DFT results

[LDA] Fe3 O6 Ti1 (No. 146), -1% biaxial strain in the (0001) plane: electronic density of states near the Fermi level (within about 0.2 eV) = 0.503 states/eV per atom, spin polarization P close to the Fermi level = -63.97 %, highest spin moment of any atom = 3.233 Bohr magnetons, energy relative to the unstrained structure = 1.543 meV/atom, average in-plane stress (tensile positive) = -2.673 GPa
[GGA-PBE] Ni2LiAg3H4 (Amm2) (remark: doubtful: it includes the strain energy of another functional's geometry): E_f = 0.1 eV/atom
[PBE+D3(BJ)] 1T-HfS2: density = 6.243 g cm⁻³, ⟨d_NN⟩ = 2.536 Å, unit-cell parameter a = 3.598 Å, lattice parameter c = 5.755 Å, average distance from the S site to its 3 nearest neighbors = 2.536 Å [measured: density 6.03 g/cm³ (hexagonal, theoretical density), a = 3.64 Å (hexagonal)]
[GGA-PBE] ordered Sn0.5Si0.5O2 (No. 65), +1.6% biaxial strain in the (001) plane: average volume per atom = 10 Å^3/atom
[vdW-DF-cx] Hf5 N7 Zr2 (No. 12), at 3 GPa: calculated band-gap energy = 0.0 eV
[MACE-MPA-0 (machine-learned potential)] Eu2 O1 Te1 (No. 166), +2.4% uniaxial strain along [11-20]: average volume per atom = 24 Å^3/atom
[GGA-PBEsol] ordered Ge0.25Si0.75 (No. 42), -1% uniaxial strain along [001]: lowest optical phonon frequency at Γ (imaginary shown as negative) = 112.2 cm-1
[GGA-PBEsol] Ta2MoC3 (C2/m), -0.75% uniaxial strain along [001]: average volume per atom = 11 Å^3/atom
[HSEsol] Bi1 Sb1 Te3, freestanding sheet: calculated direct gap E_g,dir = 1.398 eV
[GGA-PBEsol] Mo1 N1 Ti1 (No. 74), +1% uniaxial strain along [010]: unit-cell parameter a = 4.141 Å, unit-cell parameter b = 4.296 Å, lattice parameter c = 7.985 Å, density = 7.380 g cm⁻³, ⟨d_NN⟩ = 2.021 Å, shortest center-to-vertex distance in the N coordination polyhedron = 1.987 Å
[r2SCAN+D3(BJ)] trigonal Se, +3% biaxial strain in the (0001) plane, other dimensions held: electron effective mass m* = 0.27 m0
[LDA] ordered Ta0.25Nb0.75Co2 (No. 115), -2% biaxial strain in the (001) plane: electronic density of states near the Fermi level (within about 0.4 eV) = 1.403 states/eV per atom, energy relative to the unstrained structure = 13.66 meV/atom, average in-plane stress (tensile positive) = -9.226 GPa
[HSE06@PBE] ordered Si0.5Ge0.5 (No. 8), -3% uniaxial strain along [100]: calculated band-gap energy = 0.6 eV [measured: Si0.5Ge0.5 (alloy, amorphous): optical gap 1.45 eV (film, hydrogenated a-Si,Ge:H, about 50 at.% Ge, glow discharge, Tauc plot)]
[GGA-PBE] ordered Ga0.5Al0.5As0.5Sb0.5 (No. 25), -1% biaxial strain in the (001) plane: unit-cell parameter a = 4.188 Å, unit-cell parameter b = 4.195 Å, lattice parameter c = 6.033 Å, density = 4.596 g cm⁻³, ⟨d_NN⟩ = 2.549 Å, shortest center-to-vertex distance in the Al coordination polyhedron = 2.511 Å
[GGA-PBE] La1 Na1 O6 Ti2 (No. 123), at 9 GPa: unit-cell parameter a = 3.834 Å, lattice parameter c = 7.767 Å, density = 5.143 g cm⁻³, ⟨d_NN⟩ = 2.067 Å, average distance from the Ti site to its 6 nearest neighbors = 1.932 Å
[r2SCAN+rVV10] ordered In0.5Ga0.5N (No. 123), on the lattice of InScN2 (remark: doubtful): electronic density of states near the Fermi level (within about 0.2 eV) = 0.096 states/eV per atom
[LDA] ordered Ga0.25Al0.75N (No. 8) (remark: doubtful: it includes the strain energy of another functional's geometry): E_f = -1.4 eV/atom
[PET-MAD-S 1.6 (machine-learned potential)] C2 N2 Nb1 V3 (No. 25): E_f = -0.9 eV/atom
[PET-MAD-S 1.6 (machine-learned potential)] F3 N3 Sc4 (No. 5), -2% uniaxial strain along [100]: energy relative to the unstrained structure = 1.805 meV/atom, stress along the uniaxial loading direction (positive for tension) = -2.155 GPa
[MACE-MPA-0 (machine-learned potential)] Bi3 Sb1 (No. 6), +0.75% uniaxial strain along [001]: energy relative to the unstrained structure = 0.263 meV/atom, stress along the uniaxial loading direction (positive for tension) = 0.300 GPa
[PBE+D3(BJ)] S2 Sn1 (No. 122): structural energy difference relative to the P63mc form = 117.5 meV/atom
[PBEsol+U] LaAu3Al7 (R-3c): electronic density of states near the Fermi level (within about 0.4 eV) = 0.207 states/eV per atom
[GFN1-xTB (tight binding)] C1 Ge1 Si2 (No. 8), -3.6% biaxial strain in the (010) plane, other dimensions held: electronic density of states near the Fermi level (within about 0.2 eV) = 0.049 states/eV per atom, energy relative to the unstrained structure = 43.95 meV/atom, average in-plane stress (tensile positive) = -12.95 GPa
[PW91] ordered LiTa0.5Nb0.5O3 (No. 146) (remark: doubtful): electron effective mass m* = 1.51 m0